{"compound": "Ta4CoNi", "space_group": "Cmme", "method": "MS-B86bl", "remark": "doubtful: it includes the strain energy of another functional's geometry", "E_form [eV atom⁻¹]": -0.24}
{"compound": "BaHO2V", "space_group": "P4/mmm, #123", "method": "LAK", "remark": "doubtful: it includes the strain energy of another functional's geometry", "E_form [eV atom⁻¹]": -2.30}
{"compound": "RuSn5U", "space_group": "P4/mmm, #123", "method": "HSE", "remark": "doubtful: it includes the strain energy of another functional's geometry", "E_form [eV atom⁻¹]": -0.28}
{"compound": "Ti4ZrSiN2", "space_group": "P-6m2", "method": "r²SCAN", "E_form [eV atom⁻¹]": -1.17}
{"compound": "CdNi3", "space_group": "I4/mmm, #139", "method": "GGA-PBEsol", "E_form [eV atom⁻¹]": 0.12}
{"compound": "Ga3In4P6Sb", "space_group": "R3m, #160", "method": "r²SCAN", "E_form [eV atom⁻¹]": -0.35}
{"compound": "BrFRb", "space_group": "I4/mmm, #139", "method": "SevenNet-l3i5 (machine-learned potential)", "E_form [eV atom⁻¹]": -1.88}
{"compound": "ordered WTe1.75Se0.25", "space_group": "Cm, #8", "method": "rev-vdW-DF2", "E_form [eV atom⁻¹]": -0.11}
{"compound": "Ag6NbPS8", "space_group": "P-4m2, #115", "method": "HSE", "E_form [eV atom⁻¹]": -0.40}
{"compound": "ordered PdGe0.5Si0.5", "space_group": "Pmc21, #26", "method": "revTPSS", "remark": "doubtful: it includes the strain energy of another functional's geometry", "E_form [eV atom⁻¹]": -0.54}
{"compound": "ordered YGa0.5Al0.5", "space_group": "P4/mmm, #123", "method": "LDA", "E_form [eV atom⁻¹]": -0.56}
{"compound": "ordered CaAl1.5Ga2.5", "space_group": "C222, #21", "method": "optPBE-vdW", "E_form [eV atom⁻¹]": -0.37}
{"compound": "Ba2CuAgSb2", "space_group": "P-6m2", "method": "MS2", "remark": "doubtful: it includes the strain energy of another functional's geometry", "E_form [eV atom⁻¹]": -0.75}
{"compound": "C20F18N4", "space_group": "P-1, #2", "method": "BEEF-vdW", "E_form [eV atom⁻¹]": -0.78}
{"compound": "Al2CdFeRh4", "space_group": "P4/mmm, #123", "method": "MACE-MPA-0 (machine-learned potential)", "E_form [eV atom⁻¹]": -0.56}
{"compound": "Co3Mo4Ni3", "space_group": "P3m1, #156", "method": "optPBE-vdW", "remark": "doubtful: it includes the strain energy of another functional's geometry", "E_form [eV atom⁻¹]": 0.23}
{"compound": "P2PbSi", "space_group": "I-42d, #122", "method": "HSE", "remark": "doubtful: it includes the strain energy of another functional's geometry", "E_form [eV atom⁻¹]": -0.02}
{"compound": "Ag2HgSe4Si", "space_group": "I-42m, #121", "method": "TPSS", "remark": "doubtful: it includes the strain energy of another functional's geometry", "E_form [eV atom⁻¹]": -0.21}
{"compound": "AsB4N2P", "space_group": "Cm, #8", "method": "HSE", "remark": "doubtful: it includes the strain energy of another functional's geometry", "E_form [eV atom⁻¹]": -0.08}
{"compound": "Al2Au3GaTi3Zn3", "space_group": "P-1, #2", "system": "P-1 order with 56% unlike pairs", "method": "HSE", "remark": "doubtful: it includes the strain energy of another functional's geometry", "E_form [eV atom⁻¹]": -0.37}
{"compound": "Al5Cu2Ir2Ni", "space_group": "Cm, #8", "method": "MACE-MPA-0 (machine-learned potential)", "E_form [eV atom⁻¹]": -0.53}
{"compound": "AuCdTi4", "space_group": "Pmmn, #59", "method": "AM05", "remark": "doubtful: it includes the strain energy of another functional's geometry", "E_form [eV atom⁻¹]": -0.21}
{"compound": "Sr2ZrPbO6", "space_group": "Pmna", "method": "HSE", "E_form [eV atom⁻¹]": -2.55}
{"compound": "hafnium monosulfide", "space_group": "P63/mmc, #194", "method": "LAK", "E_form [eV atom⁻¹]": -1.42}